DFT results

CuAu2Te4 [C2/m], neutral B interstitial, 28-atom cell, from the pure elements
functional: r²SCAN
remark: doubtful: it includes the strain energy of another functional's geometry
E_form: 2.40 eV

tetragonal La₂Pt₃InGe₄ [#115], neutral germanium on the platinum site (5-fold site), 30 atoms per supercell, pure elements as reference
functional: HSE06
remark: doubtful: it includes the strain energy of another functional's geometry
E_form: 2.24 eV

CaY2Ag6 [P6/mmm]
functional: PBEsol
electronic density of states near the Fermi level (within about 0.2 eV): 0.604 states/eV per atom
G_VRH: 21.97 GPa
Hill Young's modulus EH: 59.60 GPa
c11: 127.5 GPa
c12: 92.62 GPa
c13: 42.30 GPa

tetragonal Ta₂WB₂ [#127], (100) slab, 18.2 Å thick film
functional: PBEsol
electronic density of states near the Fermi level (within about 0.2 eV): 0.380 states/eV per atom

orthorhombic NbW₆Mo [#65]
functional: r2SCAN+rVV10
electronic density of states near the Fermi level (within about 0.4 eV): 0.389 states/eV per atom

orthorhombic BeZnS₂ [#31], (010) slab, 7.2 Å thick film
functional: PBEsol
EA: 3.07 eV

rhombohedral Cd₃ZnS₄ [#160], (112̄0) slab, 8.1 Å thick film
functional: PBEsol
surface formation energy: 0.40 J m⁻²

tetragonal K₂CdGeSe₄ [#121], (001) slab, 10.2 Å thick film
functional: PET-MAD-S 1.6 (machine-learned potential)
surface formation energy: 0.75 J m⁻²

monoclinic Ti₃TaNb [#12]
functional: BEEF-vdW
theoretical bandgap energy: 0.00 eV

Be2HgZnSe4 [Cm], (010) surface, 7.7 Å film
functional: r²SCAN
surface formation energy: 0.24 J m⁻²

orthorhombic Fe₅Co₃B₈ [#25]
functional: SevenNet-l3i5 (machine-learned potential)
bulk elastic modulus: 272 GPa

monoclinic InAl₂N₃ [#9], neutral nitrogen-site vacancy (site 2 of 3), 36 atoms per supercell, pure elements as reference
functional: r2SCAN+D4
E_form: 4.74 eV

rhombohedral Sr₄Ag [#166], silver-site gold, 1 in every 7 substituted
functional: HSE06
electronic density of states near the Fermi level (within about 0.4 eV): 0.893 states/eV per atom

monoclinic Ba₃Si₂As₄ [#15], (001) slab, 12.9 Å thick film
functional: HSE06
ionisation energy: 4.08 eV

Re6Fe6AlGa3 [Fmm2]
functional: r²SCAN
mean Al–neighbor distance (14 nearest neighbors): 2.772 Å

tetragonal Ba₂HfSe₄ [#139], (100) slab, 12.8 Å thick film
functional: HSE06
EA: 3.47 eV

tetragonal Pt₄Pd₄Bi [#139], (100) slab, 8.5 Å thick film
functional: rev-vdW-DF2
remark: doubtful: it includes the strain energy of another functional's geometry
surface formation energy: 1.90 J m⁻²

HfPd2Au [P4/mmm], (110) surface, 9.7 Å film
functional: MACE-MPA-0 (machine-learned potential)
surface formation energy: 1.08 J m⁻²

LaPdCuSn2 [P4/nmm], (100) surface, 6.7 Å film
functional: PBEsol
E_vac − EF: 4.04 eV

16H polytype of CdI₂ [#186], nanosheet, 3-layer-thick film
functional: HSE12s
ionisation energy: 7.07 eV

beta-ZrSi [#63], zirconium-site titanium, 1 in every 12 substituted
functional: PBEsol
ΔE_sub: 0.59 eV

monoclinic HfZrI₄Cl₂ [#5]
functional: TM
remark: doubtful
electronic density of states near the Fermi level (within about 0.4 eV): 0.525 states/eV per atom

tetragonal Nb₂PtSi₂ [#127], neutral niobium-site vacancy, 30 atoms per supercell, pure elements as reference
functional: r²SCAN
E_form: 1.44 eV

orthorhombic Ru₃NiAl₆ [#38]
functional: r²SCAN
mean atomic volume: 13.3 Å^3/atom